DFT results

[PBEsol ΔSCF on r²SCAN+rVV10 geometries] α-cristobalite SiO2(101) with 4.9 Q³ silanols/nm², N atom (in C4H15HfN2O3Si; bonded to 2 C and Si) of the adsorbed product of the step Hf-O-H* + SiH(NMe2)3 → Hf-O-SiH(NMe2)2* + HNMe2 (earlier: HfCl4 binds at O-H and loses Cl as HCl, then H2O replaces the grafted group's Cl with OH, releasing HCl (three times)), adsorbed at a surface density of 0.61 × 10¹⁴ per cm² (remark: its lab check passed, but had no case like this; the product may have lower forms): BE(N 1s) relative to E_vac of the surface prior to adsorption (single-line experimental calibration) = 404.42 eV
[r²SCAN ΔSCF on r²SCAN+rVV10 geometries] β-Si3N4(0001) with 6.0 NH2 and 6.0 NH per nm², surface N atom (bonded to 2 H and Si, and to Hf of the adsorbate; donating an H bond to N; 0.1 Å below the adsorbate-free surface's top heavy atom; one of 3 alike) beside the adsorbed product of the step Hf-N-H* + TaCl5 → Hf-N-TaCl4* + HCl (earlier: HfCl4 binds at N-H and loses Cl as HCl, then NH3 replaces the grafted group's Cl with NH2, releasing HCl (three times)), coverage 0.67 per nm² (remark: its lab check passed, but had no case like this; the product may have lower forms): BE(N 1s) relative to E_vac of the surface prior to adsorption (single-line experimental calibration) = 402.16 eV, EB(N 1s) − EB(substrate N 1s) = 1.74 eV, N 1s BE shift from the substrate line (initial-state part only) = 1.24 eV, N 1s core-level shift from the substrate line (final-state part only) = 0.50 eV